First-principles data

* orthorhombic NaAcPb₂Se₂S₂ (No. 44): optB88-vdW mean electron effective mass 0.17 electron masses
* tetragonal ordered TaHfGe₀.₅Si₀.₅ (No. 99): PET-MAD-S 1.6 (machine-learned potential) formation energy -0.29 eV per atom
* monoclinic Na₄H₂O₂BrCl (No. 6): HSE06 lattice constant a 6.244 Å, lattice constant b 3.699 Å, lattice constant c 7.403 Å, density 2.458 g/cm³, mean distance to the nearest neighbour 1.873 Å, β of the conventional cell 107.6 °
* Zn3HgS3Te (Pmm2): PET-MAD-S 1.6 (machine-learned potential) bulk modulus 63 GPa